Calculated properties

Calculations on the (10$\bar{1}$1) surface plane of As$_3$Sn$_4$ [R$\bar{3}$m, no. 166] (film 10.6 angstroms in thickness) with GGA-PBEsol yield a work function of 4.5 eV.
Calculations on the (100) surface plane of NbO$_4$Ti [Cmmm, no. 65] (film 10.0 angstroms in thickness) with optB88-vdW yield a work function of 5.1 eV.
Calculations on the (100) surface plane of rutile vanadium(IV) oxide [P4$_2$/mnm, no. 136] (film 11.4 angstroms in thickness) with DFT-LDA (remark: doubtful) yield a work function of 6.1 eV. Measurements on VO2 (P21/c) find a work function of 4.81 eV.
With r²SCAN, we obtain for the (100) surface of PtNiSi2 [Pmn21] (5.3 Å film) a work function of 4.8 eV.
With r2SCAN+D3(BJ), we obtain for the (11$\bar{2}$0) surface plane of CaGeSi [R3m, no. 160] (film 11.7 angstroms in thickness) a work function of 3.1 eV.
With GGA-PBE, we obtain for a (100)-cut slab of ordered W$_{0.5}$Mo$_{0.5}$Si$_2$ (film thickness ca. 8 Å, Miller indices {001} referred to the underlying tetragonal lattice) a work function of 4.5 eV.
Calculations on the (110) surface plane of L21 Au$_2$InLu (film 9.8 angstroms in thickness) with GGA-PBE yield a work function of 4.1 eV.
With DFT-LDA, we obtain for the (111) surface plane of elemental tantalum [Im$\bar{3}$m, no. 229] (film 4.7 angstroms in thickness) a work function of 4.0 eV. When it is measured, the work function is 4 eV (bcc, single crystal, (111) face, thermionic emission).
Calculations on the (001) surface plane of B20 chromium monosilicide (film 4.5 angstroms in thickness) with r²SCAN (remark: doubtful) yield a work function of 4.6 eV. As measured, CrSi (P213) has a work function of 3.47 eV (298 K).
With r²SCAN, we obtain for the (100) surface plane of zirconium silicon sulfide [P4/nmm, no. 129] (film 3.5 angstroms in thickness) a work function of 4.7 eV.
Calculations on the (110) surface of InBi [F-43m] (7.1 Å film) with GGA-PBEsol yield a work function of 4.2 eV.
With DFT-LDA, we obtain for the (11$\bar{2}$0) surface plane of CHfNNb [R3m, no. 160] (film 9.6 angstroms in thickness) a work function of 3.7 eV.